MgScInSiO6 (R3); DFT-HSE06; m$_e$* 0.43 m_0
BeMg$_3$S$_2$Se$_2$ (R3m, No. 160); HLE16; m$_e$* 0.33 m_0
YAgSSe (P2$_1$, No. 4), under 4 GPa pressure; optB88-vdW; m$_e$* 0.47 m_0
Cu$_2$NbVO$_6$ (R3, No. 146), under uniaxial strain of -3% in the [0001] direction; mBJ (remark: doubtful); m$_e$* 2.49 m_0